[r²SCAN+rVV10 on rescaled rev-vdW-DF2 geometries] Al-terminated NiAl(100) with one Al atom in the surface plane replaced by Ti (remark: the same calculation in rev-vdW-DF2 missed its lab check on pure metals): segregation energy relative to the equivalent site 5.7 Å below the surface (negative if this site is favored) = -0.24 eV
[DFT-r2SCAN] Ti (P63/mmc), Sc on Ti's site at the top of the slip by 1/3[-12-10] on (10-10) (remark: not checked against measurements; this method probably overstates the magnetism): segregation energy at the site closest to the fault plane (negative = bound) = -0.229 eV